First-principles data

RPA@r²SCAN predicts that orthorhombic TiV4Mo in Cmmm has an energy of mixing ΔE_mix (reference states: V5Mo and Ti5Mo, both in space group Cmmm) of 24.52 meV per atom.